[PBEsol] Sc2CuS (space group Cmcm), (001) surface, 11.2 Å film: electronic density of states near the Fermi level (within about 0.2 eV) = 0.676 states/eV per atom